Calculated properties

Calculations on ordered Cu2ZnSn0.5Ge0.5Se4 (C2, no. 5) (at 1 GPa) with PET-OMAD-S (machine-learned potential) yield an average volume per atom of 21.7 A^3/atom.
Calculations on CoIn4Cu5 (P3m1, no. 156) with DFT (r2SCAN) yield an average volume per atom of 17.1 A^3/atom.
With SevenNet-l3i5 (machine-learned potential), we obtain for ordered Cd0.8Hg0.2Te0.4Se0.6 (Cm, no. 8) (-1.5% biaxial strain in the (100) plane) an average volume per atom of 32.1 A^3/atom.
With DFT-PBEsol, we obtain for L21 Co2FeSi an average volume per atom of 10.7 A^3/atom.
With DFT (r2SCAN), we obtain for Sr2AgAuBi2 (P-4m2, no. 115) (-2% uniaxial strain along [100]) an average volume per atom of 30.3 A^3/atom.
With r²SCAN+D3(BJ), we obtain for C5H8Te3 (C2/c) (at 2 GPa) an average volume per atom of 13.0 A^3/atom.
Calculations on Ru4Rh2NiAl7 (C2/m, no. 12) (at 6 GPa) with hybrid DFT (HSE06) yield an average volume per atom of 12.5 A^3/atom.
Calculations on Mg3TaSe4 (Cmmm, no. 65) with MACE-MPA-0 (machine-learned potential) yield an average volume per atom of 20.1 A^3/atom.
Calculations on Na2PbI4 (Imma, no. 74) (Imma order with 62% unlike pairs) with DFT-PBEsol yield an average volume per atom of 37.1 A^3/atom.
With DFT-PBEsol, we obtain for YZnGa (Imm2, no. 44) an average volume per atom of 19.3 A^3/atom.
With DFT-PBEsol, we obtain for V8CrRe (C2/m) an average volume per atom of 12.8 A^3/atom.
Calculations on ordered ZnGa1.5Al0.5O4 (R-3m, no. 166) with DFT-PBEsol yield an average volume per atom of 10.2 A^3/atom.
With DFT (LDA), we obtain for 1T-HfSe2 (P-3m1) an average volume per atom of 23.3 A^3/atom.
With MACE-MPA-0 (machine-learned potential), we obtain for ThCuPO (P4/nmm, no. 129) (+2% biaxial strain in the (110) plane) an average volume per atom of 16.1 A^3/atom.
Calculations on A15 Cr3Rh with DFT (r2SCAN) yield an average volume per atom of 12.1 A^3/atom.
With DFT-PBEsol, we obtain for BaSrRu2O6 (Imm2) (-0.75% uniaxial strain along [001]) an average volume per atom of 12.3 A^3/atom.